Calculated properties

TASK run on Ti3S4SeTe (P3m1), at 4 GPa finished: density of states within about 0.2 eV of the Fermi level = 0.267 states/eV per atom